Within r2SCAN, Ni7SnSb2 (space group I4/mmm, tetragonal) is found to have a volume-normalised absorption cross-section of a small spherical particle in water over 400–700 nm of 22 μm²/μm³ and a volume-normalised absorption cross-section of a small spherical particle in water over 700–1350 nm of 4.0 μm²/μm³.